Simulation summary

Crystal; Symmetry; Functional; Remark; Bulk over shear modulus; Longitudinal sound speed [km/s]; Transverse sound speed [km/s]; Mean sound speed [km/s]; Debye temperature [K]; Minimum lattice thermal conductivity [W/(m K)]
SrIrO4; C2/c; r2SCAN meta-GGA; -; 2.52; 4.24; 2.16; 2.42; 292; 0.78
Ca2LaFe3O8; Pmc21; r2SCAN+U; -; 2.22; 6.95; 3.69; 4.12; 531; 1.5
Ho3FeB7; Cmcm; r2SCAN meta-GGA; metallic, and in good metals electrons carry most of the heat; 1.13; 6.73; 4.29; 4.72; 629; 1.7
TiCl3; P31; r2SCAN+U+rVV10; -; 1.73; 3.48; 1.99; 2.21; 228; 0.50
Sc7Au2S2; Imm2; r2SCAN meta-GGA; metallic, and in good metals electrons carry most of the heat; 2.09; 5.04; 2.72; 3.04; 332; 0.78
C5H5N2NaO4; P-1; r2SCAN+rVV10; -; 2.66; 4.42; 2.21; 2.48; 340; 1.0
YIrP; I4_1md; r2SCAN meta-GGA; metallic, and in good metals electrons carry most of the heat; 3.10; 4.92; 2.34; 2.63; 295; 0.76
CaPd8; I4/mmm; r2SCAN meta-GGA; metallic, and in good metals electrons carry most of the heat; 3.18; 4.45; 2.10; 2.36; 280; 0.76
BaV2O5; Pmmn; r2SCAN+U; -; 1.79; 5.14; 2.91; 3.24; 395; 1.0
Zr2TiSe6; C2/m; r2SCAN+rVV10; -; 1.46; 3.56; 2.13; 2.36; 242; 0.52
Ba2LaWO6; C2/m; r2SCAN+U; -; 3.10; 5.10; 2.42; 2.73; 322; 0.87
MnIr3Al2; P4/mmm; r2SCAN meta-GGA; metallic, and in good metals electrons carry most of the heat; 1.86; 5.43; 3.04; 3.38; 421; 1.1